{"formula": "Ni3CdN", "sg": "#221", "xc": "DFT-PBE", "E_form [eV atom⁻¹]": -0.1}
{"formula": "YRe2", "sg": "Fd-3m", "xc": "DFT-PBE", "E_form [eV atom⁻¹]": -0.2, "observed": "YRe2 (P63/mmc): formation enthalpy -32.45 kcal/mol, or -0.4691 eV/atom (298 K)"}
{"formula": "Ho2NiBi4", "sg": "#115", "xc": "DFT (r2SCAN)", "E_form [eV atom⁻¹]": -0.6}
{"formula": "Na2Y3Au4", "sg": "I4/mmm", "xc": "r²SCAN+rVV10", "E_form [eV atom⁻¹]": -0.7}
{"formula": "NaScO2", "sg": "#227", "xc": "DFT (r2SCAN)", "E_form [eV atom⁻¹]": -3.1}
{"formula": "Na5Lu6AuS12", "sg": "C2", "xc": "DFT (r2SCAN)", "E_form [eV atom⁻¹]": -2.0}
{"formula": "2H-copper scandium oxide", "sg": "#194", "xc": "hybrid DFT (HSE06)", "E_form [eV atom⁻¹]": -2.5}
{"formula": "ZrTi2Al", "sg": "Cmcm", "xc": "DFT (r2SCAN)", "E_form [eV atom⁻¹]": -0.3}
{"formula": "TiTeSe4", "sg": "#12", "xc": "optB86b-vdW", "E_form [eV atom⁻¹]": -0.6}
{"formula": "CsRb2BN2", "sg": "#136", "xc": "r²SCAN+rVV10", "E_form [eV atom⁻¹]": -0.5}
{"formula": "CsAu3", "sg": "P-62m", "xc": "DFT-PBE", "E_form [eV atom⁻¹]": -0.3}
{"formula": "Bi2GeO5", "sg": "#36", "xc": "DFT (r2SCAN)", "E_form [eV atom⁻¹]": -1.5}